rev-vdW-DF2 run on 1T-TiSe2, +1.6% (0001) biaxial strain finished: density of states within about 0.2 eV of the Fermi level = 0.299 states/eV per atom, mean Fermi velocity = 3.528 10⁵ m/s, energy relative to the unstrained cell = 4.013 meV/atom, mean in-plane stress, positive in tension = 2.034 GPa